DFT results

formula & space group & theory & result \\
\hline
Ge$_2$LaNiSi & No. 44 & DFT (r2SCAN) & calculated E$_{gap}$ 0.0 eV \\
HfIr$_2$Zn & No. 225 & DFT (r2SCAN) & density ρ 16.94 g/cm3; energy relative to competing phases -45 meV/atom; cohesive energy (E$_{coh}$) 6.32 eV per atom; density of states at the Fermi level 0.08 per eV per atom \\